First-principles data

At the DFT-PBEsol level, zirconium at the tantalum position in Ti3TaC2N2 (R-3m) (1 in 4) shows an electronic density of states near the Fermi level (within about 0.4 eV) of 0.353 states/eV per atom. According to DFT (r2SCAN), FeCo2PtNi4 (P4mm) has an electronic density of states near the Fermi level (within about 0.4 eV) of 0.824 states/eV per atom, a spin polarization P close to the Fermi level of -63.71 % and a highest spin magnetic moment among all atomic sites of 3.086 μ_B. At the DFT (r2SCAN) level, antimony at the arsenic position (site 1 of 4) in InGa3P2As2 (R3m) (1 in 12) shows a lattice constant a of 4.016 Å, a unit cell dimension c of 79.24 Å, an avg. dopant–NN distance (4 neighbors) of 2.637 Å and a relative variation of the volume per atom of 1.031 %. At the DFT (r2SCAN) level, Ga4TaNb3O16 (C2) (remark: doubtful) shows a directionally averaged hole effective mass (harmonic mean) of 2.142 m_0. At the DFT-PBEsol level, the (100) surface of La2Y2Ge2O (I4/mmm) (4.5 Å film) shows an electronic density of states near the Fermi level (within about 0.2 eV) of 1.018 states/eV per atom. At the HISS level, the (110) EuCrO4 surface (I41/amd) (7.7 Å film) shows a net spin moment of 1.2 μB per atom. At the DFT-PBEsol level, the (100) CaMnFeGe2 surface (I-4m2) (5.8 Å film) shows a net spin moment of 0.8 μB per atom. At the DFT (r2SCAN) level, selenium at the gallium position in TlSe-type InGaTe2 (1 in 8) shows a substitutional energy of 2.5 eV. According to DFT (r2SCAN), the (110) Fe2Ge surface (I4/mmm) (10.8 Å film) has a vacuum work function of 4.5 eV. According to rVV10, a nanosheet of ScHf3Te8 (C2/m) (2 layers) (remark: doubtful) has a vacuum work function of 5.4 eV. At the DFT (LDA) level, the (110) MnAu2Ga surface (Fm-3m) (8.9 Å film) shows a net spin moment of 1.0 μB per atom. According to SevenNet-l3i5 (machine-learned potential), a neutral Cu interstitial in NaO (P63/mmc) (32-atom cell, O-rich) has a defect formation energy of 0.9 eV. According to DFT (r2SCAN), Ga6AlInAs6Sb2 (Pm) has a median energy of optical transitions of 3.941 eV and a Ga3AlAs3Sb–Ga3InAs3Sb mixing energy (R3m endmembers as reference) of -1.806 meV/atom. According to hybrid DFT (HSE06), CsHSe (P21/m) has an average volume per atom of 35 Å³/atom. At the hybrid DFT (HSE06) level, Sc2PSbO8 (Cmmm) shows a lattice constant a of 6.398 Å, a cell parameter along the b axis of 6.689 Å, a unit cell dimension c of 5.943 Å, a D_calc of 4.839 g/cm3, an avg. NN distance rNN of 1.825 Å and an average distance between Sb and its 6 nearest neighbours of 1.998 Å. At the DFT (LDA) level, a neutral interstitial nitrogen atom in IrCu2Al3 (P4/mmm) (24-atom cell) shows an electronic density of states near the Fermi level (within about 0.4 eV) of 0.283 states/eV per atom. According to DFT (r2SCAN), tantalum at the vanadium position (site 1 of 2) in V3Ru (Cmcm) (8.33% Ta) has an electronic density of states near the Fermi level (within about 0.4 eV) of 0.661 states/eV per atom. At the SOGGA level, the (11-20) AuAgCuIn surface (P3m1) (7.5 Å film) shows a vacuum work function of 4.3 eV. At the SevenNet-l3i5 (machine-learned potential) level, W substituting for Al (site 3 of 3) in MoAl5 (P6322) (1 in 30) shows a substitutional energy of 0.3 eV. According to hybrid DFT (HSE06), Ti4TaNbP2 (Amm2) has a formation energy of -0.9 eV per atom. At the r2SCAN+SOC level, TaW2Mo (P4/mmm) shows an electronic density of states near the Fermi level (within about 0.4 eV) of 0.397 states/eV per atom. According to DFT-PBEsol, chlorine at the germanium position in B20 RuGe (1 in 16) (remark: doubtful) has a total magnetic moment per cell of 0.350 μ_B and a highest spin magnetic moment among all atomic sites of 0.037 μ_B. At the hybrid DFT (HSE06) level, Ta2WMo (F-43m) shows an electronic density of states near the Fermi level (within about 0.4 eV) of 0.624 states/eV per atom. According to DFT (r2SCAN), the (101) surface of Ir2Rh (I4/mmm) (10.5 Å film) has an avg. NN distance rNN of 2.628 Å, a distance between the top and bottom atomic planes of the slab of 9.381 Å and a smallest interatomic separation of 2.588 Å.